First-principles data

MgNY3 (space group R-3c) by r2SCAN meta-GGA => G 51.8 GPa, Young's modulus (Y) 125 GPa, lateral contraction ratio ν 0.21, density ρ 4.37 g/cm^3, modulus of hydrostatic compression 72.5 GPa, universal elastic anisotropy (A_U) 0.12
Be3O12SSi3Zn4 (space group P-43n) by r2SCAN meta-GGA => ΔE_f -2.52 eV per atom
IrLaO5 (space group P-1) by r2SCAN meta-GGA => G 31.1 GPa, Young's modulus (Y) 80.9 GPa, lateral contraction ratio ν 0.30, density ρ 6.62 g/cm^3, modulus of hydrostatic compression 60.7 GPa, universal elastic anisotropy (A_U) 22
MgNi2O4 (space group Cm) by r2SCAN+U => CBM effective mass 1.10 m₀